Calculated properties

When RbNdP4O12 (space group C2/c) is calculated with HSE, the optical permittivity ε_opt is 2.52, the refractive index is 1.59, the birefringence is 0.004, the normal-incidence reflectance below the band gap is 0.051 and the αel is 20.2 Å³ per formula unit.
We ran r²SCAN and r²SCAN+rVV10 on Rb2HgSnTe4 (space group I-42m) (remark: signs depend on the cell's orientation) and found that its linear electro-optic coefficient r41 is 8.40 pm/V and its linear electro-optic coefficient r63 is 7.96 pm/V.
We ran r²SCAN + SOC on electrons in Mg3BN3 (space group P4/mmm) (remark: The undoped crystal's own electrons and holes change the coefficient by 10 μV/K or more up to 10¹⁸ per cm³ at 600 K and up to 10¹⁹ at 900 K, and the second set's often at heavier doping and lower temperature too. Those values hang on the gap, and on giving electrons and holes the same relaxation time. r2SCAN usually makes a gap too narrow. HSE06 gives these bands a gap of 1.26 eV) and found that its Seebeck coefficient at 900 K and a carrier concentration of 1e+18 cm⁻³ is -160 μV/K, its Seebeck coefficient at 900 K and a carrier concentration of 1e+19 cm⁻³ is -272 μV/K and its Seebeck coefficient at 900 K and a carrier concentration of 1e+20 cm⁻³ is -134 μV/K.
When LaIr3Ge2 (space group P6/mmm) is calculated with r²SCAN, the % change in a per 1% change in cell volume is 0.38 and the percent change in lattice parameter c per 1% change in volume is 0.24.